{"formula": "N_O defect in a-In-Zn-O (In/Zn = 1/2)", "case": "at an O site originally bonded to Zn at 1.92 Å, Zn at 1.99 Å, Zn at 2.08 Å, In at 2.10 Å", "xc": "DFT (r2SCAN)", "remark": "a learned potential made the glass; not checked against measurements, and a related check on crystals missed; one site in one model", "incorporation energy of ½N2 into the O vacancy (initial charge 0, final charge -1, Fermi energy at the CBM, negative if exothermic) [eV]": 1.18, "incorporation energy of ½N2 into the O vacancy (initial charge +2, final charge -1, Fermi energy at the CBM, negative if exothermic) [eV]": 1.96}
{"formula": "the Σ25 (430)[001] symmetric tilt grain boundary in diamond-cubic C", "xc": "DFT (r2SCAN)", "remark": "not checked against measurements", "work of separation relative to the crystal's relaxed free surfaces [J m⁻²]": 7.66, "perfect-crystal cleavage energy for the planes of the boundary [J m⁻²]": 11.44}
{"formula": "amorphous InGaZnO4", "case": "Ga atom (bonded to 5 O; 3.00 Å from the defect) at interstitial H (charge -1; as H on metal; nearest metals Zn at 1.7 Å, In at 2.1 Å, Zn at 2.9 Å, Ga at 3.0 Å and In at 3.2 Å)", "xc": "LAK on r2SCAN geometries", "remark": "such values missed their lab check; a learned potential made the glass; usually not the lowest form at this charge; includes a lasting rearrangement of the glass", "NQCC C_Q for Ga-71 [MHz]": 7.8}
{"formula": "In2O3 in the amorphous state", "case": "In atom (bonded to 6 O; to 5 O without the defect; 2.79 Å from the defect) at interstitial H (charge -1; as a hydroxyl; nearest metals In at 2.5 Å, In at 2.5 Å, In at 2.6 Å, In at 2.8 Å and In at 2.8 Å)", "xc": "DFT (r2SCAN)", "remark": "such values missed their lab check, which had only other elements; a learned potential made the glass; it may ionize in a larger cell; metals trap two of the electrons, and in HSE06 such forms are almost never as stable as charge +1; includes a lasting rearrangement of the glass", "¹¹⁵In C_Q [MHz]": 343, "EFG asymmetry parameter η": 0.16}
{"formula": "the reaction Ti(C2H5)Br3* + H* → TiBr3* + C2H6* on Al-terminated Al3Ti(110)", "xc": "r2SCAN+rVV10//rev-vdW-DF2", "remark": "this method puts whole depositions too far uphill; may include the slab's own magnetism; the program warned about an electronic state", "reaction energy with each species adsorbed separately [eV]": -0.39}
{"formula": "the Σ19 (331)[1-10] symmetric tilt grain boundary in rock-salt HfN", "xc": "PBEsol+SOC + Landauer transport", "remark": "the same calculation in r2SCAN missed its lab check on pure metals' clean boundaries", "area-specific resistance [fΩ m²]": 1.23, "electron reflection coefficient R (mean) [%]": 58.4, "G/A (Landauer) [×10¹⁵ S/m²]": 0.4730}
{"formula": "Sc(MeCp)3 adsorbed on hydroxylated α-Al2O3(0001), with 15.3 bridging OH per nm²", "case": "coverage 0.73 per nm², intact", "xc": "HSE06-D3//r2SCAN+rVV10", "remark": "not checked against measurements; partly dissociated, with a bond stretched by over 18%", "electronic adsorption energy ΔE_ads, exothermic negative [eV]": -1.13}
{"formula": "gaseous CaS", "case": "name: calcium monosulfide", "xc": "ωB97M-V without VV10//ωB97X-D3(BJ)", "dipole moment [D]": 11.17}
{"formula": "gaseous SiF3", "case": "name: silicon trifluoride", "xc": "ωB97X-D3(BJ)", "harmonic normal-mode frequency no. 1 of 6 counted from the lowest [1/cm]": 285, "harmonic normal-mode frequency no. 2 of 6 counted from the lowest [1/cm]": 286, "harmonic normal-mode frequency no. 3 of 6 counted from the lowest [1/cm]": 402, "harmonic normal-mode frequency no. 4 of 6 counted from the lowest [1/cm]": 830, "harmonic normal-mode frequency no. 5 of 6 counted from the lowest [1/cm]": 954, "harmonic normal-mode frequency no. 6 of 6 counted from the lowest [1/cm]": 954}
{"formula": "dangling bond of Ge3≡Ge• type near the Ge(001)/HfO2 interface", "case": "0.7 Å into the Ge from interface 2, the lower (001) face of Ge against HfO2, total charge 0, reaction: Ge• + H2 → Ge-H + H", "xc": "hybrid DFT (HSE06)", "remark": "one path at one site in one model; the released atom ends up bonded, not free; an end point may not be fully relaxed; may include a change elsewhere in the stack; more than one step, with one saddle converged; the path dips below its start; not checked against measurements", "activation barrier in the forward direction [eV]": 0.80}
{"formula": "a free-standing (-111) film of 5 cation layers cut from monoclinic (P21/c) HfO2", "case": "with 2 × (O replaced by NH) on each face per 44 Å² cell", "xc": "r2SCAN on r2SCAN+rVV10 geometries", "remark": "not checked against measurements", "specific surface energy (mean of both faces, relative to the crystal and free NH3 and H2O at 0 K) [J m⁻²]": 2.00, "energy above the monoclinic bulk (space group P21/c), with NH3 and H2O referenced to the free molecules at 0 K [meV per cation]": 543.2, "substitution energy relative to the clean slab, per O replaced by NH, with NH3 as reactant and H2O as by-product (negative if exothermic) [eV]": 0.999}
{"formula": "Y3Ni4B4C3", "sg": "I4/mmm", "case": "r2SCAN structure", "xc": "LAK", "v_F (Fermi-surface average) [×10⁵ m/s]": 4.21}